Q: What does r2SCAN meta-GGA give for a (112) slab of MgAlBO4 in Pnma?
A: The surface energy is 1.63 J/m2.

Q: What does r2SCAN meta-GGA give for a (111) slab of Li2MgCl4 in Fd-3m?
A: The surface energy is 0.31 J/m2.

Task: estimate the r2SCAN meta-GGA result for a (001) slab of K2TlIn3O6 in C2/m (remark: may be polar).
Answer: surface energy 1.67 J/m2

Q: What does r2SCAN+rVV10 give for a (210) slab of CaZn4Se5 in P2_13?
A: The surface energy is 0.60 J/m2.

Task: estimate the r2SCAN+rVV10 result for a (100) slab of Pd8Au7In3 in Cmmm.
Answer: surface energy 1.54 J/m2

Q: What does r2SCAN meta-GGA give for a (100) slab of TaPt3 in P2_1/m?
A: The surface energy is 2.04 J/m2.

Task: estimate the r2SCAN+rVV10 result for a (109) slab of Bi4Cu8O4S7 in I-4m2.
Answer: surface energy 0.73 J/m2

Task: estimate the r2SCAN+rVV10 result for a (130) slab of Ge3AsTe4 in Imm2.
Answer: surface energy 0.28 J/m2

Q: What does r2SCAN meta-GGA give for a (10-13) slab of SrLaCu4 in P6/mmm?
A: The surface energy is 0.88 J/m2.

Task: estimate the r2SCAN meta-GGA result for the (50-2) surface of Ir5Si4 in P21/m.
Answer: surface energy 2.03 J/m2

Task: estimate the r2SCAN meta-GGA result for the (13-1) surface of Cu3Zn2TaO6 in C2/m.
Answer: surface energy 0.73 J/m2

Q: What does r2SCAN+rVV10 give for a (100) slab of Ag3Al5S9 in P2_1?
A: The surface energy is 0.30 J/m2.

Task: estimate the r2SCAN meta-GGA result for a (101) slab of TaCoSi in Pnma (no spin).
Answer: surface energy 3.05 J/m2

Q: What does r2SCAN+rVV10 give for a (1-10) slab of GdBi15Te16Se16 in P1?
A: The surface energy is 0.34 J/m2.

Q: What does r2SCAN+rVV10 give for a (211) slab of cesium hexaiodostannate(IV) double perovskite?
A: The surface energy is 0.19 J/m2.

Q: What does r2SCAN+rVV10 give for a (110) slab of CuBS2 in Cmc2_1?
A: The surface energy is 0.28 J/m2.

Task: estimate the DFT (PBEsol) result for the (111) surface of Y2Zr2O7 in Fd-3m.
Answer: surface energy 0.86 J/m2

Task: estimate the r2SCAN meta-GGA result for a (120) slab of VO (vanadium(II) oxide) in Pmmn.
Answer: surface energy 2.04 J/m2

Q: What does r2SCAN meta-GGA give for the (100) surface of CaCoSi2 in Cmcm (no spin)?
A: The surface energy is 1.32 J/m2.

Task: estimate the r2SCAN+rVV10 result for a (0001) slab of ordered NaSe0.5S0.5 in P-3m1.
Answer: surface energy 0.46 J/m2

Task: estimate the r2SCAN+rVV10 result for a (221) slab of AuI (aurous iodide) in Cmcm.
Answer: surface energy 0.23 J/m2

Task: estimate the DFT (PBEsol) result for a (21-30) slab of W2Co3Ge in P6_3/mmc (no spin).
Answer: surface energy 2.96 J/m2

Q: What does r2SCAN meta-GGA give for a (10-13) slab of alpha-zirconium in P6_3/mmc?
A: The surface energy is 1.89 J/m2.
When Zr (α (hcp), P63/mmc) is measured, the mean surface energy is 1.9 J/m².

Task: estimate the r2SCAN meta-GGA result for the (321) surface of Nb5Re3 in Im-3m.
Answer: surface energy 3.20 J/m2